Calculated properties

With r2SCAN+rVV10, we obtain for Li₂PaI₆ in P-31c a nearest neighbours (Li–I) of 3.00 Å and a nearest neighbours (Pa–I) of 3.03 Å.
With r2SCAN+rVV10, we obtain for ScSbTe in I4/mmm an energy of formation of -0.97 eV per atom.
Calculations on Ca₃AgGa₂ in P4/mmm with r²SCAN yield a mean Bader basin volume (Ca) of 14.9 Å³, a mean Bader basin volume (Ag) of 34.7 Å³ and a mean Bader basin volume (Ga) of 33.9 Å³.
Calculations on Rb₂Na₂CmO₄ in C2/m with r²SCAN yield a quadrupole coupling size (Na) of 4.43 MHz and a highest NQR line (Na) of 2.55 MHz.
With r²SCAN, we obtain for AgGe2O2(AsO4) in C2/c a gap slope with pressure of 38.4 meV/GPa, a calculated gap slope with log volume of -2.20 eV, a calculated least direct gap slope with log volume of -0.16 eV and a hydrostatic bulk modulus of 57.3 GPa.
With r2SCAN+rVV10, we obtain for SrSn₄Te₅ in Immm a gap slope with pressure of -64.1 meV/GPa, a calculated gap slope with log volume of 2.84 eV, a calculated least direct gap slope with log volume of 2.93 eV and a hydrostatic bulk modulus of 44.3 GPa.
Calculations on RbKCdH4 in Cmcm with r²SCAN yield a hole mass (along c) of 0.56 m_e, a hole mass (along a) of 1.3 m_e and a hole mass (along b) of 3.2 m_e.
Calculations on B₄H₁₀ in P2₁/c with r2SCAN+rVV10 yield an energy above hull of 7 meV/atom, a cohesive energy of 3.52 eV/atom and a density of 0.78 g/cm³. Experiment gives B4H10 (phase not stated) a density of 0.7 g/cm³ (solid).
Calculations on Y₁₁Ni₄Zn₉ in Cmmm with r²SCAN yield a plasma frequency of 2.55 eV, a rms Fermi velocity of 2.68 ×10⁵ m/s, a resistivity times mean free path of 23.3 ×10⁻¹⁶ Ω m², a lowest plasma frequency of 1.72 eV, a highest plasma frequency of 3.68 eV and a resistivity times mean free path along best axis of 13.4 ×10⁻¹⁶ Ω m².
With r2SCAN+rVV10, we obtain for SrLaAgTe₃ in P2₁/m a shear modulus of 18.0 GPa, a Young's modulus of 46.5 GPa, a Poisson ratio of 0.29, a density of 5.89 g/cm³, a hydrostatic bulk modulus of 36.4 GPa and a universal anisotropy index of 0.81.
With r²SCAN, we obtain for Mg₂NiRh₂PdZn₂ in P-4m2 an interband ε2 (3 eV) of 9.8 and an interband ε2 (5 eV) of 6.2.
With r²SCAN, we obtain for FeCo in Imma a permittivity at 633 nm (ε1) of -0.72 and a permittivity at 633 nm (ε2) of 16.
Calculations on Sc₆Ru₅Ge in Immm with r²SCAN yield a states at the Fermi level of 0.32 per eV per atom.
With r²SCAN, we obtain for YCo2Al8 in Pbam an energy of formation of -0.43 eV per atom.
Calculations on Ni₂IrTe₆ in C2/m with r2SCAN+rVV10 yield a states at the Fermi level per eV per atom of its element (Ni 3d) of 0.32, a states at the Fermi level per eV per atom of its element (Ir 5d) of 0.20, a states at the Fermi level per eV per atom of its element (Te 5s) of 0.016 and a states at the Fermi level per eV per atom of its element (Te 5p) of 0.31.
Calculations on Sr₂NiTaO₆ in I4/m with r2SCAN+U yield a shear modulus of 78.8 GPa, a Young's modulus of 203 GPa, a Poisson ratio of 0.29, a density of 7.03 g/cm³, a hydrostatic bulk modulus of 158 GPa and a universal anisotropy index of 0.23.
Calculations on CaIr2GaGe in P4/nmm with r²SCAN yield a permittivity at 633 nm (ε1) of 0.03 and a permittivity at 633 nm (ε2) of 20.
With r2SCAN+rVV10, we obtain for C4H3N3O4Zn in Pca21 a hole density of states mass of 6.6 m_e, an effective density of valence states at 300 K of 4.2e+20 per cm³ and a distance to the next valence band of 0.00 eV.
Calculations on YbPtSn in P-62m with r²SCAN yield an energy of formation of -1.05 eV per atom.
With r2SCAN+rVV10, we obtain for Cd₂MnTe₃ in P3m1 a net moment of 0.00 μB per atom.
With r2SCAN+rVV10, we obtain for Rb₃Sn₂Br₄Cl₃ in Imm2 a volume of 36.6 Å³ per atom.
Calculations on YSc₂ in Cm with r²SCAN yield a states at the Fermi level per eV per atom of its element (Y 4d) of 0.76 and a states at the Fermi level per eV per atom of its element (Sc 3d) of 0.79.
Calculations on Sr₂AgZn₃Si₄ in P-4m2 with r²SCAN yield a permittivity at 633 nm (ε1) of 6.2 and a permittivity at 633 nm (ε2) of 15.
Calculations on AcFeN₃ in C2/m with r²SCAN yield a mean Bader charge (Fe) of 0.73 e, a mean Bader charge (Ac) of 2.09 e and a mean Bader charge (N) of -0.94 e.